Simulation summary

crystal	symmetry	case	method	remark	E_vac − EF [eV]
Mo8Ta2W	C2/m, #12	(100)-oriented surface, 15.5 Å thick layer	hybrid DFT (HSE06)	-	4.02
Hf2C	R-3m	(11-20) surface, 8.1 Å film	WC	-	2.80
LaAu2AgAl2	P-3m1	(10-10) surface, 11.5 Å film	DFT (r2SCAN)	-	4.36
Co8Mo	I4/mmm, #139	(001)-oriented surface, 3.5 Å thick layer	BEEF-vdW	doubtful	4.78
ZrAuCu	I4mm	(100) surface, 8.5 Å film	DFT-PBEsol	-	4.06
PdNi2Al3	P4/mmm	(101) surface, 13.8 Å film	r2SCAN-L	-	4.37
CrAl12	Im-3	(001) surface, 3.7 Å film	DFT-PBEsol	-	4.12
Al2BaPt	R3m, #160	(11-20)-oriented surface, 8.7 Å thick layer	optB88-vdW	-	3.27
CuPt2Zn	R-3m, #166	(11-20)-oriented surface, 5.5 Å thick layer	optB88-vdW	-	4.99
Ta3AsP2	P-6m2	(11-20) surface, 5.0 Å film	hybrid DFT (HSE06)	-	4.44
HfP3Y2	I4/mmm, #139	(110)-oriented surface, 13.6 Å thick layer	rev-vdW-DF2	-	3.69
HfTiNi2	-	(11-20) film, about 8 Å thick (on the ordered crystal's own axes), with Co for the outermost Ni	DFT (r2SCAN)	-	4.03
Al5Ti	C2/m, #12	(010)-oriented surface, 8.5 Å thick layer	hybrid DFT (HSE06)	-	3.89
Ca2Ir3V	P6_3/mmc, #194	(10-10)-oriented surface, 14.2 Å thick layer	vdW-DF-cx	-	2.31
AuInPd4	C2/m, #12	(010)-oriented surface, 3.9 Å thick layer	DFT (r2SCAN)	-	4.87
ScHfIr2	P4/mmm	(110) surface, 11.0 Å film	vdW-DF-cx	-	4.33
CuIr2Mg3	Cmmm, #65	(100)-oriented surface, 6.4 Å thick layer	DFT-PBEsol	-	4.20
AuCuPtTi	I-4m2, #119	(100)-oriented surface, 7.8 Å thick layer	hybrid DFT (HSE06)	-	4.99
IrPdSi2	Pmc21	(010) surface, 18.2 Å film	optB88-vdW	-	4.41
CaGe2Rh2	P4/nmm, #129	(100)-oriented surface, 4.2 Å thick layer	hybrid DFT (HSE06)	-	3.93
ordered ScP0.5As0.5	P6_3/mmc, #194	(11-20)-oriented surface, 9.4 Å thick layer	DFT (r2SCAN)	-	4.29
IrMgTaZn	F-43m, #216	(110)-oriented surface, 13.3 Å thick layer	GAM	-	4.21
Co3Cu	R-3m	(11-20) surface, 6.1 Å film	DFT-PBEsol	-	4.58
TaMoSe4	-	Sb substituting for Se (next to 3 Ta) in a sheet, 1 in 24	DFT (r2SCAN)	-	5.37
Hf2Rh4ScZn	R-3m, #166	(10-10)-oriented surface, 6.4 Å thick layer	DFT-PBEsol	-	3.83
SbScSe2Te	-	arsenic on the tellurium site (next to 3 Sb) in a sheet, 1 out of 6	DFT-PBEsol	doubtful	5.04
AgCoY4	C2/c, #15	(010)-oriented surface, 12.1 Å thick layer	hybrid DFT (HSE06)	-	3.18
Cu2Ti	P6_3/mmc, #194	(10-10)-oriented surface, 8.3 Å thick layer	DFT-PBEsol	-	4.06
AuNbTi	P4/nmm, #129	(001)-oriented surface, 9.2 Å thick layer	r2SCAN+SOC	-	4.66
Al2IrRh	Fm-3m, #225	(110)-oriented surface, 4.2 Å thick layer	hybrid DFT (HSE06)	doubtful	4.95
STi3	Cmcm, #63	(110)-oriented surface, 9.4 Å thick layer	WC	-	2.77
HfTiC2	-	(100) film, about 10 Å thick ({110} on the underlying cubic axes), with Cr for the outermost Ti	HISS	-	3.75